First-principles data

DFT (r2SCAN) gives a Zn atom (bonded to 4 O; 3.62 Å from the defect) at interstitial H (charge -1; as a hydroxyl; nearest metals Zn at 2.5 Å, Ga at 2.6 Å, Ga at 2.6 Å, Zn at 2.7 Å and In at 3.0 Å) in amorphous form of InGaZnO4 (remark: not checked against measurements; a learned potential made the glass; it may ionize in a larger cell; metals trap two of the electrons, and in HSE06 such forms are almost never as stable as charge +1; includes a lasting rearrangement of the glass; without the cell's charged background, about 0.2 eV higher per unit of positive charge; with the core hole its sign may differ) an initial-state contribution to the Zn 1s binding energy shift from the average over Zn atoms in the defect-free film of -0.41 eV and a change in the atom's initial-state Zn 1s binding energy on introducing the defect of -0.12 eV.